First-principles data

Zr$_{2}$TiO$_{6}$ (space group P4$_{2}$/mnm, No. 136), conduction-band electrons
functional: r2SCAN with spin–orbit coupling
S at carrier concentration 1e+18 cm⁻³ and T = 900 K: -854 μV K⁻¹
S at carrier concentration 1e+19 cm⁻³ and T = 900 K: -656 μV K⁻¹
S at carrier concentration 1e+20 cm⁻³ and T = 900 K: -457 μV K⁻¹
S at carrier concentration 1e+21 cm⁻³ and T = 900 K: -259 μV K⁻¹

Ag5BiF8 (space group I-4m2), holes
functional: r2SCAN with spin–orbit coupling
remark: The holes are so heavy that they may hop rather than move in bands, which the calculation assumes
S at carrier concentration 1e+18 cm⁻³ and T = 900 K: 841 μV K⁻¹
S at carrier concentration 1e+19 cm⁻³ and T = 900 K: 644 μV K⁻¹
S at carrier concentration 1e+20 cm⁻³ and T = 900 K: 446 μV K⁻¹
S at carrier concentration 1e+21 cm⁻³ and T = 900 K: 245 μV K⁻¹

scheelite ThGeO$_{4}$, hole transport
functional: HSE06 with spin–orbit coupling
S at carrier concentration 1e+18 cm⁻³ and T = 900 K: 867 μV K⁻¹
S at carrier concentration 1e+19 cm⁻³ and T = 900 K: 669 μV K⁻¹
S at carrier concentration 1e+20 cm⁻³ and T = 900 K: 470 μV K⁻¹
S at carrier concentration 1e+21 cm⁻³ and T = 900 K: 273 μV K⁻¹

Zn$_{2}$SnSiAs$_{4}$ (space group I$\bar{4}$2m, No. 121), hole transport
functional: HSE06 with spin–orbit coupling
S at carrier concentration 1e+18 cm⁻³ and T = 900 K: 277 μV K⁻¹
S at carrier concentration 1e+19 cm⁻³ and T = 900 K: 424 μV K⁻¹
S at carrier concentration 1e+20 cm⁻³ and T = 900 K: 248 μV K⁻¹
S at carrier concentration 1e+21 cm⁻³ and T = 900 K: 113 μV K⁻¹

Mg$_{2}$HgSe$_{3}$ (space group Cc, No. 9), conduction-band electrons
functional: r2SCAN with spin–orbit coupling
S at carrier concentration 1e+18 cm⁻³ and T = 900 K: -428 μV K⁻¹
S at carrier concentration 1e+19 cm⁻³ and T = 900 K: -237 μV K⁻¹
S at carrier concentration 1e+20 cm⁻³ and T = 900 K: -89 μV K⁻¹

ThTi$_{2}$O$_{6}$ (space group C2/c, No. 15), hole transport
functional: HSE06 with spin–orbit coupling
S at carrier concentration 1e+18 cm⁻³ and T = 900 K: 838 μV K⁻¹
S at carrier concentration 1e+19 cm⁻³ and T = 900 K: 640 μV K⁻¹
S at carrier concentration 1e+20 cm⁻³ and T = 900 K: 442 μV K⁻¹
S at carrier concentration 1e+21 cm⁻³ and T = 900 K: 244 μV K⁻¹

TmP$_{5}$ (space group P2$_{1}$/m, No. 11), hole transport
functional: HSE06
S at carrier concentration 1e+18 cm⁻³ and T = 900 K: 44 μV K⁻¹
S at carrier concentration 1e+19 cm⁻³ and T = 900 K: 409 μV K⁻¹
S at carrier concentration 1e+20 cm⁻³ and T = 900 K: 251 μV K⁻¹
S at carrier concentration 1e+21 cm⁻³ and T = 900 K: 122 μV K⁻¹

SrSn3Te4 (space group P4/mmm), holes
functional: HSE06 with spin–orbit coupling
S at carrier concentration 1e+18 cm⁻³ and T = 900 K: 144 μV K⁻¹
S at carrier concentration 1e+19 cm⁻³ and T = 900 K: 306 μV K⁻¹
S at carrier concentration 1e+20 cm⁻³ and T = 900 K: 181 μV K⁻¹
S at carrier concentration 1e+21 cm⁻³ and T = 900 K: 78 μV K⁻¹

MgSb2Te4 (space group R-3m), electrons
functional: r2SCAN with spin–orbit coupling
remark: The undoped crystal's own electrons and holes change the coefficient by 10 μV/K or more up to 10¹⁸ per cm³ at 600 K and up to 10¹⁹ at 900 K, and the second set's often at heavier doping and lower temperature too. Those values hang on the gap, and on giving electrons and holes the same relaxation time. r2SCAN usually makes a gap too narrow. HSE06 gives these bands a gap of 0.48 eV
S at carrier concentration 1e+18 cm⁻³ and T = 900 K: -180 μV K⁻¹
S at carrier concentration 1e+19 cm⁻³ and T = 900 K: -338 μV K⁻¹
S at carrier concentration 1e+20 cm⁻³ and T = 900 K: -274 μV K⁻¹
S at carrier concentration 1e+21 cm⁻³ and T = 900 K: -130 μV K⁻¹

Ba$_{3}$Mg$_{2}$Cu$_{2}$Sb$_{4}$ (space group P$\bar{3}$m1, No. 164), conduction-band electrons
functional: r2SCAN with spin–orbit coupling
remark: The undoped crystal's own electrons and holes change the coefficient by 10 μV/K or more up to 10¹⁸ per cm³ at 300 K, up to 10¹⁹ at 600 K and up to 10²⁰ at 900 K, and the second set's often at heavier doping and lower temperature too. Those values, of which some even have their sign reversed, hang on the gap, and on giving electrons and holes the same relaxation time. r2SCAN usually makes a gap too narrow. HSE06 gives these bands a gap of 0.56 eV
S at carrier concentration 1e+18 cm⁻³ and T = 900 K: 45 μV K⁻¹
S at carrier concentration 1e+19 cm⁻³ and T = 900 K: -33 μV K⁻¹
S at carrier concentration 1e+20 cm⁻³ and T = 900 K: -290 μV K⁻¹
S at carrier concentration 1e+21 cm⁻³ and T = 900 K: -148 μV K⁻¹

Nb$_{2}$SbO$_{7}$F (space group Cmmm, No. 65), conduction-band electrons
functional: r2SCAN with spin–orbit coupling
S at carrier concentration 1e+18 cm⁻³ and T = 900 K: -646 μV K⁻¹
S at carrier concentration 1e+19 cm⁻³ and T = 900 K: -451 μV K⁻¹
S at carrier concentration 1e+20 cm⁻³ and T = 900 K: -278 μV K⁻¹
S at carrier concentration 1e+21 cm⁻³ and T = 900 K: -138 μV K⁻¹

Bi2WO6 (space group Pca21), electrons
functional: r2SCAN with spin–orbit coupling
S at carrier concentration 1e+18 cm⁻³ and T = 900 K: -670 μV K⁻¹
S at carrier concentration 1e+19 cm⁻³ and T = 900 K: -472 μV K⁻¹
S at carrier concentration 1e+20 cm⁻³ and T = 900 K: -276 μV K⁻¹
S at carrier concentration 1e+21 cm⁻³ and T = 900 K: -95 μV K⁻¹

Zr$_{3}$SnO$_{8}$ (space group I$\bar{4}$2m, No. 121), conduction-band electrons
functional: HSE06 with spin–orbit coupling
S at carrier concentration 1e+18 cm⁻³ and T = 900 K: -750 μV K⁻¹
S at carrier concentration 1e+19 cm⁻³ and T = 900 K: -552 μV K⁻¹
S at carrier concentration 1e+20 cm⁻³ and T = 900 K: -358 μV K⁻¹
S at carrier concentration 1e+21 cm⁻³ and T = 900 K: -185 μV K⁻¹

lautite (CuAsS) (space group Pnma, No. 62), conduction-band electrons
functional: r2SCAN with spin–orbit coupling
remark: The undoped crystal's own electrons and holes change the coefficient by 10 μV/K or more up to 10¹⁹ per cm³ at 300 K, up to 10²⁰ at 600 K and up to 10²⁰ at 900 K, and the second set's often at heavier doping and lower temperature too. Those values hang on the overlap, and on giving electrons and holes the same relaxation time. r2SCAN can close a real gap. HSE06 gives these bands a gap of 0.57 eV
S at carrier concentration 1e+18 cm⁻³ and T = 900 K: -62 μV K⁻¹
S at carrier concentration 1e+19 cm⁻³ and T = 900 K: -71 μV K⁻¹
S at carrier concentration 1e+20 cm⁻³ and T = 900 K: -136 μV K⁻¹
S at carrier concentration 1e+21 cm⁻³ and T = 900 K: -95 μV K⁻¹

defect chalcopyrite CdAl$_{2}$Se$_{4}$ (space group I$\bar{4}$, No. 82), conduction-band electrons
functional: HSE06 with spin–orbit coupling
S at carrier concentration 1e+18 cm⁻³ and T = 900 K: -444 μV K⁻¹
S at carrier concentration 1e+19 cm⁻³ and T = 900 K: -252 μV K⁻¹
S at carrier concentration 1e+20 cm⁻³ and T = 900 K: -98 μV K⁻¹

K$_{2}$SbF$_{5}$ (space group Cmcm, No. 63), conduction-band electrons
functional: HSE06 with spin–orbit coupling
S at carrier concentration 1e+18 cm⁻³ and T = 900 K: -745 μV K⁻¹
S at carrier concentration 1e+19 cm⁻³ and T = 900 K: -547 μV K⁻¹
S at carrier concentration 1e+20 cm⁻³ and T = 900 K: -352 μV K⁻¹
S at carrier concentration 1e+21 cm⁻³ and T = 900 K: -178 μV K⁻¹

Y2Ti2O5S2 (space group I4/mmm), holes
functional: r2SCAN with spin–orbit coupling
remark: The undoped crystal's own electrons and holes change the coefficient by 10 μV/K or more up to 10¹⁸ per cm³ at 900 K, and the second set's often at heavier doping and lower temperature too. Those values hang on the gap, and on giving electrons and holes the same relaxation time. r2SCAN usually makes a gap too narrow. HSE06 gives these bands a gap of 1.91 eV
S at carrier concentration 1e+18 cm⁻³ and T = 900 K: 557 μV K⁻¹
S at carrier concentration 1e+19 cm⁻³ and T = 900 K: 518 μV K⁻¹
S at carrier concentration 1e+20 cm⁻³ and T = 900 K: 328 μV K⁻¹
S at carrier concentration 1e+21 cm⁻³ and T = 900 K: 171 μV K⁻¹

GaAlTe3 (space group Cc), electrons
functional: r2SCAN with spin–orbit coupling
remark: The undoped crystal's own electrons and holes change the coefficient by 10 μV/K or more up to 10¹⁸ per cm³ at 900 K, and the second set's often at heavier doping and lower temperature too. Those values hang on the gap, and on giving electrons and holes the same relaxation time. r2SCAN usually makes a gap too narrow. HSE06 gives these bands a gap of 1.23 eV
S at carrier concentration 1e+18 cm⁻³ and T = 900 K: -504 μV K⁻¹
S at carrier concentration 1e+19 cm⁻³ and T = 900 K: -355 μV K⁻¹
S at carrier concentration 1e+20 cm⁻³ and T = 900 K: -181 μV K⁻¹
S at carrier concentration 1e+21 cm⁻³ and T = 900 K: -84 μV K⁻¹

AlB2-type MgB2 (space group P6/mmm), electrons
functional: r2SCAN with spin–orbit coupling
remark: The undoped crystal's own electrons and holes change the coefficient by 10 μV/K or more up to 10²¹ per cm³ at 300 K, up to 10²¹ at 600 K and up to 10²¹ at 900 K, and the second set's often at heavier doping and lower temperature too. Those values, of which some even have their sign reversed, hang on the overlap, and on giving electrons and holes the same relaxation time. r2SCAN can close a real gap. HSE06 gives these bands no gap
S at carrier concentration 1e+18 cm⁻³ and T = 900 K: 8 μV K⁻¹
S at carrier concentration 1e+19 cm⁻³ and T = 900 K: 8 μV K⁻¹
S at carrier concentration 1e+20 cm⁻³ and T = 900 K: 8 μV K⁻¹
S at carrier concentration 1e+21 cm⁻³ and T = 900 K: 8 μV K⁻¹

CuAl$_{3}$P$_{2}$Se$_{2}$ (space group P$\bar{4}$m2, No. 115), conduction-band electrons
functional: r2SCAN with spin–orbit coupling
remark: The undoped crystal's own electrons and holes change the coefficient by 10 μV/K or more up to 10¹⁸ per cm³ at 900 K, and the second set's often at heavier doping and lower temperature too. Those values hang on the gap, and on giving electrons and holes the same relaxation time. r2SCAN usually makes a gap too narrow. HSE06 gives these bands a gap of 1.87 eV
S at carrier concentration 1e+18 cm⁻³ and T = 900 K: -610 μV K⁻¹
S at carrier concentration 1e+19 cm⁻³ and T = 900 K: -428 μV K⁻¹
S at carrier concentration 1e+20 cm⁻³ and T = 900 K: -236 μV K⁻¹
S at carrier concentration 1e+21 cm⁻³ and T = 900 K: -86 μV K⁻¹

C$_{6}$H$_{16}$O$_{4}$SSn (space group P$\bar{1}$, No. 2), hole transport
functional: r2SCAN with spin–orbit coupling
remark: The holes are so heavy that they may hop rather than move in bands, which the calculation assumes
S at carrier concentration 1e+18 cm⁻³ and T = 900 K: 768 μV K⁻¹
S at carrier concentration 1e+19 cm⁻³ and T = 900 K: 569 μV K⁻¹
S at carrier concentration 1e+20 cm⁻³ and T = 900 K: 371 μV K⁻¹
S at carrier concentration 1e+21 cm⁻³ and T = 900 K: 172 μV K⁻¹

tetragonal ZrOS, hole transport
functional: r2SCAN with spin–orbit coupling
S at carrier concentration 1e+18 cm⁻³ and T = 900 K: 642 μV K⁻¹
S at carrier concentration 1e+19 cm⁻³ and T = 900 K: 450 μV K⁻¹
S at carrier concentration 1e+20 cm⁻³ and T = 900 K: 260 μV K⁻¹
S at carrier concentration 1e+21 cm⁻³ and T = 900 K: 104 μV K⁻¹

Ca$_{4}$PtO$_{6}$ (space group R$\bar{3}$c, No. 167), conduction-band electrons
functional: HSE06 with spin–orbit coupling
S at carrier concentration 1e+18 cm⁻³ and T = 900 K: -835 μV K⁻¹
S at carrier concentration 1e+19 cm⁻³ and T = 900 K: -637 μV K⁻¹
S at carrier concentration 1e+20 cm⁻³ and T = 900 K: -439 μV K⁻¹
S at carrier concentration 1e+21 cm⁻³ and T = 900 K: -241 μV K⁻¹

C2H4N8O2Rb2 (space group P21/c), holes
functional: HSE06 with spin–orbit coupling
S at carrier concentration 1e+18 cm⁻³ and T = 900 K: 768 μV K⁻¹
S at carrier concentration 1e+19 cm⁻³ and T = 900 K: 570 μV K⁻¹
S at carrier concentration 1e+20 cm⁻³ and T = 900 K: 371 μV K⁻¹
S at carrier concentration 1e+21 cm⁻³ and T = 900 K: 164 μV K⁻¹

BaMg(CO3)2 (space group R-3c), holes
functional: r2SCAN with spin–orbit coupling
S at carrier concentration 1e+18 cm⁻³ and T = 900 K: 775 μV K⁻¹
S at carrier concentration 1e+19 cm⁻³ and T = 900 K: 576 μV K⁻¹
S at carrier concentration 1e+20 cm⁻³ and T = 900 K: 379 μV K⁻¹
S at carrier concentration 1e+21 cm⁻³ and T = 900 K: 191 μV K⁻¹

Y$_{3}$BiO$_{6}$ (space group R$\bar{3}$, No. 148), conduction-band electrons
functional: r2SCAN with spin–orbit coupling
remark: The electrons are so heavy that they may hop rather than move in bands, which the calculation assumes
S at carrier concentration 1e+18 cm⁻³ and T = 900 K: -756 μV K⁻¹
S at carrier concentration 1e+19 cm⁻³ and T = 900 K: -558 μV K⁻¹
S at carrier concentration 1e+20 cm⁻³ and T = 900 K: -358 μV K⁻¹
S at carrier concentration 1e+21 cm⁻³ and T = 900 K: -149 μV K⁻¹

CsBe$_{2}$(BO$_{3}$)F$_{2}$ (space group R32, No. 155), conduction-band electrons
functional: r2SCAN with spin–orbit coupling
S at carrier concentration 1e+18 cm⁻³ and T = 900 K: -551 μV K⁻¹
S at carrier concentration 1e+19 cm⁻³ and T = 900 K: -354 μV K⁻¹
S at carrier concentration 1e+20 cm⁻³ and T = 900 K: -169 μV K⁻¹

SbO(AsO4) (space group C2/c), electrons
functional: HSE06 with spin–orbit coupling
S at carrier concentration 1e+18 cm⁻³ and T = 900 K: -529 μV K⁻¹
S at carrier concentration 1e+19 cm⁻³ and T = 900 K: -332 μV K⁻¹
S at carrier concentration 1e+20 cm⁻³ and T = 900 K: -152 μV K⁻¹

Ca$_{2}$SnO$_{2}$S$_{2}$ (space group C2/m, No. 12), conduction-band electrons
functional: HSE06 with spin–orbit coupling
S at carrier concentration 1e+18 cm⁻³ and T = 900 K: -737 μV K⁻¹
S at carrier concentration 1e+19 cm⁻³ and T = 900 K: -539 μV K⁻¹
S at carrier concentration 1e+20 cm⁻³ and T = 900 K: -341 μV K⁻¹
S at carrier concentration 1e+21 cm⁻³ and T = 900 K: -148 μV K⁻¹

rock-salt SrO, hole transport
functional: r2SCAN with spin–orbit coupling
S at carrier concentration 1e+18 cm⁻³ and T = 900 K: 915 μV K⁻¹
S at carrier concentration 1e+19 cm⁻³ and T = 900 K: 717 μV K⁻¹
S at carrier concentration 1e+20 cm⁻³ and T = 900 K: 519 μV K⁻¹
S at carrier concentration 1e+21 cm⁻³ and T = 900 K: 323 μV K⁻¹

Ba$_{4}$Hf$_{3}$S$_{10}$ (space group I4/mmm, No. 139), hole transport
functional: HSE06 with spin–orbit coupling
S at carrier concentration 1e+18 cm⁻³ and T = 900 K: 762 μV K⁻¹
S at carrier concentration 1e+19 cm⁻³ and T = 900 K: 569 μV K⁻¹
S at carrier concentration 1e+20 cm⁻³ and T = 900 K: 371 μV K⁻¹
S at carrier concentration 1e+21 cm⁻³ and T = 900 K: 175 μV K⁻¹

ZnGaAlSe4 (space group I-4), holes
functional: HSE06 with spin–orbit coupling
S at carrier concentration 1e+18 cm⁻³ and T = 900 K: 734 μV K⁻¹
S at carrier concentration 1e+19 cm⁻³ and T = 900 K: 536 μV K⁻¹
S at carrier concentration 1e+20 cm⁻³ and T = 900 K: 341 μV K⁻¹
S at carrier concentration 1e+21 cm⁻³ and T = 900 K: 164 μV K⁻¹